{"compound": "Zr₄PdAu", "space_group": "P4/mmm", "method": "PBEsol", "bulk elastic modulus [GPa]": 134}